First-principles data

Hf2SSe2Te (space group P3m1), neutral vacant Hf site (next to 3 Se and 3 Te), pure-element reservoirs, 24-atom supercell by r2SCAN+rVV10+SOC (remark: doubtful: it includes the strain energy of another functional's geometry) → E_form 5.06 eV
AuCuSn2(11-20) (space group P-3m1), t_film = 6.5 Å by GGA-PBEsol → calculated VBM–CBM gap 0.00 eV
wolframite-type scandium tantalate by SevenNet-l3i5 (machine-learned potential) → average volume per atom 12.0 Å³ per atom
1T-palladium ditelluride(10-10), t_film = 10.6 Å by GGA-PBEsol → vacuum work function 4.85 eV
Co2NiSi6(100) (space group Immm), t_film = 5.7 Å by SevenNet-l3i5 (machine-learned potential) → specific surface energy 1.53 J/m^2
FeCoB2 (space group Pmn21), Al substituting for Fe, 12.5% Al by GGA-PBEsol → electronic density of states near the Fermi level (within about 0.4 eV) 0.561 states/eV per atom, spin polarisation near the Fermi level -24.44 %, M_tot per cell 3 Bohr magnetons, largest local magnetic moment (spin contribution) 1.014 Bohr magnetons
zirconium monosulfide(10-10) (space group P63/mmc), t_film = 8.7 Å by r2SCAN+SOC → electronic density of states near the Fermi level (within about 0.2 eV) 0.765 states/eV per atom
spinel MgIn2O4 (space group Fd-3m), neutral In vacancy, 28-atom cell, from the pure elements by MACE-MPA-0 (machine-learned potential) → E_form 7.50 eV